Simulation summary

ScNpO<sub>3</sub> [Pnma]
functional: r²SCAN+U
closest Sc–O contact distance: 2.10 Å
closest Np–O contact distance: 2.33 Å

KLiPa<sub>2</sub>S<sub>5</sub> [I4/mcm]
functional: DFT (r2SCAN)
closest Li–S contact distance: 2.37 Å
closest Pa–S contact distance: 2.71 Å
closest K–S contact distance: 3.41 Å

LaTi2Fe9 [R-3m]
functional: DFT (r2SCAN)
NN Fe–Fe separation: 2.39 Å
closest Ti–Fe contact distance: 2.80 Å
closest La–Fe contact distance: 2.88 Å

KPbTaSe4 [P21/m]
functional: r²SCAN+rVV10
closest Ta–Se contact distance: 2.39 Å
closest Pb–Se contact distance: 3.04 Å
closest K–Se contact distance: 3.29 Å

CsRbRe<sub>2</sub>O<sub>8</sub> [R-3m]
functional: DFT (r2SCAN)
closest Re–O contact distance: 1.73 Å
closest Rb–O contact distance: 2.85 Å
closest Cs–O contact distance: 3.34 Å

VNi<sub>4</sub>Pd<sub>3</sub> [I4/mmm]
functional: DFT (r2SCAN)
closest Ni–Pd contact distance: 2.52 Å
closest V–Ni contact distance: 2.52 Å

BiCu2VO6 [P-1]
functional: DFT (r2SCAN)
closest V–O contact distance: 1.67 Å
closest Cu–O contact distance: 1.91 Å
closest Bi–O contact distance: 2.20 Å

Sr<sub>10</sub>Cu<sub>5</sub>W<sub>4</sub>MoO<sub>30</sub> [I4/m]
functional: r²SCAN+U
closest Mo–O contact distance: 1.91 Å
closest W–O contact distance: 1.92 Å
closest Cu–O contact distance: 1.97 Å
closest Sr–O contact distance: 2.63 Å

Ba2GaSnS5 [Cmc21]
functional: r²SCAN+rVV10
closest Ga–S contact distance: 2.24 Å
closest Sn–S contact distance: 2.50 Å
closest Ba–S contact distance: 3.11 Å

Ca4As2Se [Fd-3m]
functional: r²SCAN+rVV10
closest Ca–As contact distance: 2.90 Å
closest Ca–Se contact distance: 2.92 Å

LaHfGe<sub>3</sub> [P6<sub>3</sub>/mmc]
functional: DFT (r2SCAN)
NN Ge–Ge separation: 2.53 Å
closest Hf–Ge contact distance: 2.72 Å
closest La–Ge contact distance: 3.23 Å

Li<sub>2</sub>Ti<sub>2</sub>CoRhSi<sub>2</sub> [P-4m2]
functional: DFT (r2SCAN)
closest Li–Ti contact distance: 2.48 Å
closest Ti–Co contact distance: 2.48 Å
closest Li–Si contact distance: 2.50 Å
closest Rh–Si contact distance: 2.55 Å

Sc2AuZn16 [R3m]
functional: DFT (r2SCAN)
NN Zn–Zn separation: 2.47 Å
closest Au–Zn contact distance: 2.67 Å
closest Sc–Zn contact distance: 2.96 Å
closest Sc–Au contact distance: 3.00 Å

Hf4PdCu [P4/mmm]
functional: DFT (r2SCAN)
closest Hf–Cu contact distance: 2.84 Å
closest Hf–Pd contact distance: 2.88 Å

AgNi2IO6 [R3]
functional: r²SCAN+U
closest I–O contact distance: 1.90 Å
closest Ni–O contact distance: 2.02 Å
closest Ag–O contact distance: 2.27 Å

Mg<sub>3</sub>Ag<sub>6</sub>Al<sub>2</sub> [P-1]
functional: DFT (r2SCAN)
NN Al–Al separation: 2.66 Å
closest Ag–Al contact distance: 2.69 Å
closest Mg–Ag contact distance: 2.73 Å

LiMg<sub>2</sub>HgF<sub>8</sub> [Cmmm]
functional: DFT (r2SCAN)
closest Mg–F contact distance: 1.97 Å
closest Li–F contact distance: 1.99 Å
closest Hg–F contact distance: 2.09 Å

SrAg<sub>9</sub>Bi<sub>2</sub> [R-3m]
functional: DFT (r2SCAN)
NN Ag–Ag separation: 2.81 Å
closest Ag–Bi contact distance: 3.29 Å
closest Sr–Ag contact distance: 3.30 Å

CuAuZn3 [P21/m]
functional: DFT (r2SCAN)
closest Cu–Zn contact distance: 2.48 Å
closest Cu–Au contact distance: 2.60 Å
NN Zn–Zn separation: 2.61 Å

FePd4Cu4 [I4/mmm]
functional: DFT (r2SCAN)
closest Fe–Pd contact distance: 2.50 Å
NN Cu–Cu separation: 2.56 Å

C<sub>32</sub>H<sub>26</sub>Mn<sub>2</sub>N<sub>4</sub>O<sub>10</sub> [P-1]
functional: r²SCAN+rVV10
closest H–O contact distance: 0.98 Å
closest H–C contact distance: 1.08 Å
closest C–O contact distance: 1.24 Å
closest N–C contact distance: 1.33 Å
NN C–C separation: 1.36 Å
closest Mn–O contact distance: 2.08 Å

PdPt<sub>6</sub>Sn [P4/mmm]
functional: DFT (r2SCAN)
closest Pd–Pt contact distance: 2.79 Å
NN Pt–Pt separation: 2.79 Å
closest Pt–Sn contact distance: 2.81 Å

Au7GeBi2 [P-4m2]
functional: DFT (r2SCAN)
NN Au–Au separation: 2.76 Å
closest Au–Ge contact distance: 2.77 Å
closest Au–Bi contact distance: 3.08 Å

La<sub>4</sub>SiSI<sub>2</sub> [P2/m]
functional: r²SCAN+rVV10
closest La–S contact distance: 2.88 Å
closest La–Si contact distance: 2.93 Å
closest La–I contact distance: 3.41 Å

CaCu<sub>2</sub> [P6/mmm]
functional: DFT (r2SCAN)
NN Cu–Cu separation: 2.40 Å
closest Ca–Cu contact distance: 3.08 Å

Mn<sub>2</sub>CoPd<sub>9</sub> [P4/mmm]
functional: DFT (r2SCAN)
closest Co–Pd contact distance: 2.72 Å
NN Pd–Pd separation: 2.72 Å
closest Mn–Pd contact distance: 2.74 Å

CsRb<sub>2</sub>PbBr<sub>5</sub> [Immm]
functional: r²SCAN+rVV10
closest Pb–Br contact distance: 2.86 Å
closest Rb–Br contact distance: 3.35 Å
closest Cs–Br contact distance: 4.01 Å

V<sub>3</sub>Cr<sub>3</sub>B<sub>8</sub> [Pmm2]
functional: DFT (r2SCAN)
NN B–B separation: 1.73 Å
closest Cr–B contact distance: 2.14 Å
closest V–B contact distance: 2.20 Å

BaSrH3Br [P3m1]
functional: DFT (r2SCAN)
closest Sr–H contact distance: 2.44 Å
closest Ba–H contact distance: 2.53 Å
NN H–H separation: 2.69 Å
closest Sr–Br contact distance: 3.32 Å

Sr<sub>2</sub>AgAl<sub>4</sub>Ge<sub>3</sub> [P-4m2]
functional: DFT (r2SCAN)
closest Al–Ge contact distance: 2.59 Å
closest Ag–Al contact distance: 2.62 Å
closest Sr–Ag contact distance: 3.41 Å

Sc<sub>2</sub>ZrP<sub>3</sub> [Pnma]
functional: DFT (r2SCAN)
closest Sc–P contact distance: 2.64 Å
closest Zr–P contact distance: 2.64 Å

CaPd<sub>3</sub>Rh<sub>4</sub>O<sub>12</sub> [Im-3]
functional: DFT (r2SCAN)
closest Pd–O contact distance: 1.99 Å
closest Rh–O contact distance: 2.00 Å
closest Ca–O contact distance: 2.62 Å